With r2SCAN, we obtain for half-Heusler ScAuSn a hole density-of-states effective mass of 1.881 m_0, a splitting between the top two valence bands at the VBM of 0.00 eV and an n-type Fermi surface complexity factor N<sub>v</sub>*K* of 4.9.

Calculations on AgCuTeBr<sub>6</sub> (R3) with r2SCAN+D4 yield a hole density-of-states effective mass of 8.09 m_0, a splitting between the top two valence bands at the VBM of 0.00 eV, a minimum splitting between the top two valence bands near the VBM of 0.00 eV and an average in-plane m<sub>h</sub>* of 2.10 m_0.

With r2SCAN+rVV10, we obtain for AgMgScI<sub>6</sub> (R3) a hole density-of-states effective mass of 8.32 m_0, a splitting between the top two valence bands at the VBM of 0.27 eV and a minimum splitting between the top two valence bands near the VBM of 0.00 eV.

Calculations on AgNO3·H2O (C2) with r2SCAN yield a hole density-of-states effective mass of 12.80 m_0, a splitting between the top two valence bands at the VBM of 0.01 eV, a minimum splitting between the top two valence bands near the VBM of 0.00 eV and an average in-plane m<sub>h</sub>* of 2.60 m_0.

With r2SCAN, we obtain for K5Sb2I (I4/mcm) a hole density-of-states effective mass of 5.09 m_0, a splitting between the top two valence bands at the VBM of 0.25 eV, a minimum splitting between the top two valence bands near the VBM of 0.09 eV, an e–h directional contrast of 38.3 and a mean effective mass m* of the heavier charge carrier of 3.18 m_0.